## Na5Cl4Br [C2/m], (110) surface, 7.6 Å film
DFT-PBEsol results
surface energy: 0.39 J/m2

## lanthanum scandium bismuth antimonide La$_2$Sc$_2$BiSb [I4mm], (100)-oriented surface, 9.0 Å film
SevenNet-0 (machine-learned potential) results
surface energy: 0.69 J/m2

## LaRh$_4$Sn$_6$ intermetallic [I-42m], (001)-oriented surface, 4.8 Å film
DFT-PBEsol results
surface energy: 1.16 J/m2

## CdAlAsSe(11-20) surface [R3m], 8.2 Å film
DFT-r2SCAN results
surface energy: 0.53 J/m2

## potassium gold selenide KAuSe [Cmcm], (010)-oriented surface, 8.1 Å film
DFT-r2SCAN results
surface energy: 0.23 J/m2

## Sc$_2$AsTe(11-20) surface [R-3m], 13.8 Å film
DFT-HSE06 results
remark: doubtful: it includes the strain energy of another functional's geometry
surface energy: 1.07 J/m2

## Y$_5$PdIn$_4$ intermetallic [P4/mmm], (101)-oriented surface, 13.8 Å film
HSEsol results
remark: doubtful: it includes the strain energy of another functional's geometry
surface energy: 1.31 J/m2

## Y$_5$NiAu$_4$ intermetallic [P4/mmm], (110)-oriented surface, 5.0 Å film
r2SCAN+rVV10 results
remark: doubtful: it includes the strain energy of another functional's geometry
surface energy: 1.22 J/m2

## Tl2RuCl2Br4 [C2/m], (110) surface, 11.3 Å film
HISS results
remark: doubtful: it includes the strain energy of another functional's geometry
surface energy: 0.04 J/m2

## strontium gold phosphide SrAuP [Cmc2$_1$], (100)-oriented surface, 12.0 Å film
DFT-r2SCAN results
surface energy: 0.48 J/m2

## CaCuBi [P-62m], (10-10) surface, 12.4 Å film
DFT-HSE06 results
remark: doubtful: it includes the strain energy of another functional's geometry
surface energy: 0.70 J/m2

## barium indium bismuth phosphide Ba$_2$In$_2$Bi$_2$P [C2/m], (010)-oriented surface, 10.8 Å film
HISS results
remark: doubtful: it includes the strain energy of another functional's geometry
surface energy: 0.57 J/m2

## lanthanum zinc silicide LaZnSi [I-4m2], (100)-oriented surface, 8.5 Å film
r2SCAN+SOC results
remark: doubtful: it includes the strain energy of another functional's geometry
surface energy: 1.32 J/m2

## RuCo$_2$Cu intermetallic [I-4m2], (100)-oriented surface, 7.0 Å film
MACE-MPA-0 (machine-learned potential) results
surface energy: 2.13 J/m2

## In$_2$S$_2$Se(001) surface [C2/c], 11.9 Å film
DFT-PBEsol results
surface energy: 0.13 J/m2

## BaCaGa intermetallic [P4/nmm], (101)-oriented surface, 17.2 Å film
rVV10 results
remark: doubtful: it includes the strain energy of another functional's geometry
surface energy: 0.57 J/m2

## calcium zinc phosphide CaZnP [C2/m], (001)-oriented surface, 18.8 Å film
DFT-r2SCAN results
surface energy: 0.56 J/m2

## Rb2NaP [P63/mmc], (10-10) surface, 4.6 Å film
DFT-r2SCAN results
surface energy: 0.20 J/m2

## VIr3 [P63/mmc], (10-10) surface, 9.4 Å film
r2SCAN+SOC results
surface energy: 3.04 J/m2

## CdZn$_2$SeTe$_2$(100) surface [I-4m2], 4.3 Å film
r2SCAN+D4 results
surface energy: 0.34 J/m2

## LaYPt$_2$ intermetallic [Amm2], (110)-oriented surface, 10.2 Å film
DFT-PBEsol results
surface energy: 1.06 J/m2

## V$_3$Al intermetallic [P4/mmm], (110)-oriented surface, 6.5 Å film
SOGGA results
remark: doubtful: it includes the strain energy of another functional's geometry
surface energy: 2.68 J/m2

## Nb2Al3 [C2/m], (110) surface, 9.7 Å film
DFT-r2SCAN results
surface energy: 2.35 J/m2

## Ga$_2$Sn$_2$Bi intermetallic [P4/mbm], (100)-oriented surface, 8.6 Å film
r2SCAN+SOC results
surface energy: 0.35 J/m2

## trigonal Na$_3$InCl$_6$(0001) surface [P-31c], 18.5 Å film
DFT-HSE06 results
surface energy: 0.10 J/m2

## beta-strontium carbodiimide(10-10) surface, 3.4 Å film
DFT-r2SCAN results
surface energy: 0.77 J/m2

## Sc$_3$Zn$_2$Ga intermetallic [P4/mmm], (110)-oriented surface, 7.0 Å film
DFT-PBEsol results
surface energy: 1.44 J/m2

## IrNi4Zn5 [P4/mmm], (110) surface, 6.2 Å film
DFT-PBEsol results
surface energy: 1.84 J/m2

## La$_2$Fe$_3$ intermetallic [P-3m1], (10-10)-oriented surface, 10.5 Å film
DFT (LDA) results
remark: doubtful: it includes the strain energy of another functional's geometry
surface energy: 1.61 J/m2

## potassium indium oxide KInO$_2$ [P6$_3$/mmc], (11-20)-oriented surface, 6.6 Å film
DFT-PBEsol results
surface energy: 0.84 J/m2

## TiNb$_3$C$_2$P$_2$(11-20) surface [P3m1], 6.5 Å film
DFT-HSE06 results
remark: doubtful: it includes the strain energy of another functional's geometry
surface energy: 2.72 J/m2

## niobium vanadium antimonide NbVSb$_4$ [Cm], (010)-oriented surface, 7.2 Å film
DFT-PBEsol results
surface energy: 1.38 J/m2